First-principles data

gaseous Pt(NH2)(acac), name: (acetylacetonato)(amido)platinum by ωB97X-D3(BJ) -> net atomic charge of platinum in the Hirshfeld scheme 0.25 e, Hirshfeld group charge q(NH2) of the amido ligand -0.09 e, net charge on the acac moiety from Hirshfeld population analysis -0.16 e
gaseous Pt(CO)3(CNMe)⁻, doublet, in loosely held pieces, anion of: tricarbonyl(methyl isocyanide)platinum by ωB97X-D3(BJ) -> net atomic charge of platinum in the Hirshfeld scheme -0.02 e, Hirshfeld spin population on the Pt atom 0.17